Calculated properties

1. monoclinic Ba1 Ni1 O6 Se2 (C2/c): r²SCAN+U electron effective mass m* 5.40 m_0
2. orthorhombic Pt1 Ru5 Y6 (Immm): r2SCAN meta-GGA average Bader volume of Y 14.3 Å3, average Bader volume of Ru 24.8 Å3, average Bader volume of Pt 27.2 Å3
3. Y4TeS3 (P63/mmc): r2SCAN meta-GGA DOS at EF with SOC 0.33 per eV per atom
4. monoclinic Ba2 Cd1 Np1 O6 (P21/c): r2SCAN meta-GGA electron effective mass m* 16.00 m_0
5. monoclinic C1 Co2 La1 Sn2 Y1 (Cm): r2SCAN meta-GGA E_f -0.45 eV per atom
6. tetragonal Ba2 O6 Sn1 V1 (I4/mmm): r²SCAN+U highest spin moment in any atom-centred sphere 0.80 μ_B
7. tetragonal Ge3 O4 (P42/mbc): r2SCAN meta-GGA E_f -1.46 eV per atom
8. YCo3Ga2 (Cmmm): r2SCAN meta-GGA principal EFG component Vzz at the Y site 1.50 ×10²¹ V/m², quadrupole asymmetry parameter for yttrium 0.56, principal EFG component Vzz at the Ga site -8.26 ×10²¹ V/m², quadrupole asymmetry parameter for gallium 0.22, Ga quadrupolar coupling constant CQ (absolute value) 34.1 MHz, highest zero-field quadrupole resonance frequency of the Ga nuclei 17.2 MHz
9. tetragonal Ag2 Sr1 Zn2 (I4/mmm): r2SCAN meta-GGA wavelength of the reflectance dip 600 nm, dip reflectivity R_dip 74 %
10. monoclinic Ag1 Co1 F5 (C2/c): HSE06 hybrid DFT calculated energy gap 2.84 eV
11. Zn2Fe(PO4)2·4H2O (P21/c): r²SCAN+U shifted to the HSE06 gap index of refraction at 589 nm for light polarized 49° from the c-axis 1.61, refractive index at 589 nm in a direction 19° from the a axis 1.64, RI at 589 nm (along b) 1.65 [observed: refractive index 1.62 (phosphophyllite, at 589 nm, greatest principal value)]
12. TiSnBi (Fddd): r2SCAN meta-GGA wavelength of the reflectance dip 520 nm, dip reflectivity R_dip 53 %